Compound & Space group & Theory & Spin-wave bandwidth (total-energy mapping method) [meV] & Weiss constant from a fit to ordered spin states [K] & MFA critical temperature from a fit to different magnetic orderings [K] \\
\hline
VSI & Pnma & r²SCAN+rVV10 fit to orders & 484 & 1132 & 1132 \\